[r2SCAN+rVV10] clean Si(100)-p(2×2) with buckled dimers, Se atom (in HSe; bonded to H, and to Si of the surface) of reacted H2Se (split into HSe (on Si) and H (on Si)), coverage 0.85 per nm² (remark: other products may be lower): bond length d(Se-H) = 1.47 Å, Se(adsorbate)-Si(surface) bond distance = 2.30 Å, z coordinate relative to the highest non-hydrogen atom of the slab without adsorbate = 1.9 Å